| crystal | case | functional | remark | result |
|---|---|---|---|---|
| SiH3CH3* → SiH2CH3* + H* on tetragonal WSi2(112), Si-terminated, 4.0 N(CH3)2 nm⁻² precoverage | lateral cell area: 1.24 nm² | RPBE//rev-vdW-DF2 | - | reverse activation barrier from the separately adsorbed products 1.61 eV; energy of the transition state relative to the gas-phase reactant 1.83 eV |
| cubic diamond (C) | sulfur–hydrogen defect pair (S_C–H_i), charge 0, spin 1/2, about Cs symmetry, nucleus: H with 1 S at 1.28 Å, part of the defect, 1.28 Å from the atom with the most spin | r2SCAN on HSE06 geometries | - | isotropic ¹H hyperfine coupling a -4.92 MHz; axial ¹H hyperfine coupling b (A∥ = a + 2b) 5.22 MHz; net spin on the atom (in its Voronoi cell) 0.015 electrons |
| gas-phase dissociative electron attachment e⁻ + ZnMe(NC4H8) → ZnMe + NC4H8⁻ | ligand: pyrrolidino | CCSD(T)//ωB97X-D3(BJ) | not checked against measurements | thermochemical threshold energy at 0 K 2.57 eV |
| an O dangling bond (backed by one Al and one H) with added H near the interface of amorphous Al2O3 on monolayer WSe2 | 0.8 Å into the amorphous Al2O3 from interface 2 | r2SCAN+rVV10 | one site in one model; a lower structure may be missing; not checked against measurements | binding energy (positive if bound) relative to interstitial H 4.8 Å into the amorphous Al2O3 (Fermi level at the VBM of monolayer WSe2) 1.11 eV; binding energy (positive if bound) relative to interstitial H 4.8 Å into the amorphous Al2O3 (Fermi level at mid-gap of monolayer WSe2) 1.11 eV; binding energy (positive if bound) relative to interstitial H 4.8 Å into the amorphous Al2O3 (Fermi level at the CBM of monolayer WSe2) 0.83 eV |